Computed values

tetragonal Pd6AgGa (P4/mmm, tetragonal) | DFT-r2SCAN | plasma frequency 5.41 eV | rms Fermi velocity 4.35 ×10⁵ m/s | resistivity times mean free path 8.96 ×10⁻¹⁶ Ω m² | lowest plasma frequency 5.29 eV | highest plasma frequency 5.64 eV | resistivity times mean free path along best axis 8.15 ×10⁻¹⁶ Ω m²
NbNiPd6 (Fmmm) | DFT-r2SCAN | nearest neighbours (Pd–Pd) 2.69 Å | nearest neighbours (Nb–Pd) 2.71 Å | nearest neighbours (Ni–Pd) 2.71 Å
YFeSbO6 (P312) | r2SCAN+U | site moments (Fe) 3.38 μB
Sr3Ga2TaO9 (P-3m1) | DFT-r2SCAN | nearest neighbours (Ga–O) 1.96 Å | nearest neighbours (Ta–O) 1.97 Å | nearest neighbours (Sr–O) 2.73 Å
cubic TaFe (Pm-3m, cubic) | DFT-r2SCAN | unscreened plasma energy of free electrons 5.49 eV | lowest plasmon 20.94 eV | sunlight absorbed by an opaque piece 43 % | daylight through a 10 nm film 19 % | mean interband ε2 from 800 to 2500 nm 26
Ho6FeSb2 (P-62m) | r2SCAN+rVV10 | plasma frequency 2.05 eV | rms Fermi velocity 2.30 ×10⁵ m/s | resistivity times mean free path 29.7 ×10⁻¹⁶ Ω m² | lowest plasma frequency 1.87 eV | highest plasma frequency 2.36 eV | resistivity times mean free path along best axis 22.6 ×10⁻¹⁶ Ω m²
orthorhombic Mg14MnAl (Amm2, orthorhombic) | DFT-r2SCAN | field gradient Vzz (Mn) -0.40 ×10²¹ V/m² | field gradient's asymmetry (Mn) 0.76 | quadrupole coupling size (Mn) 3.19 MHz | highest NQR line (Mn) 0.878 MHz | field gradient Vzz (Al) -0.37 ×10²¹ V/m² | field gradient's asymmetry (Al) 0.35
hexagonal Sc3Zr3FeSb2 (P-62m, hexagonal) | DFT-r2SCAN | states at Fermi level with spin-orbit coupling 0.51 per eV per atom
tetragonal La4AuZn3 (P4/mmm, tetragonal) | DFT-r2SCAN | colour CIELAB (L*) 83 | colour CIELAB (a*) -5 | colour CIELAB (b*) 0.00 | colour CIELAB (C*) 5
tetragonal Au5ZnSb (P4/mmm, tetragonal) | DFT-r2SCAN | plasma frequency 6.98 eV | rms Fermi velocity 9.87 ×10⁵ m/s | resistivity times mean free path 10.5 ×10⁻¹⁶ Ω m² | lowest plasma frequency 6.78 eV | highest plasma frequency 7.37 eV | resistivity times mean free path along best axis 9.68 ×10⁻¹⁶ Ω m²
tetragonal GdOsRhSi2 (I-4m2, tetragonal) | DFT-r2SCAN | formation energy -0.99 eV per atom
hexagonal FrAs4O6I (P6/mmm, hexagonal) | r2SCAN+rVV10 | energy above hull 0.0 meV/atom | density 5.16 g/cm³ | formation energy with spin-orbit coupling -1.405 eV/atom